Crystal & Space group & Theory & Lowest optical phonon at the zone centre (negative if imaginary) [cm⁻¹] \\
\hline
CsLiZnTe2 & P3m1 & DFT-PBEsol & 44.97 \\